compound  space group  method  bulk modulus B [GPa]
AlCd$_{2}$AgS$_{4}$  Pmn2$_{1}$, No. 31  PET-MAD-S 1.6 (machine-learned potential)  62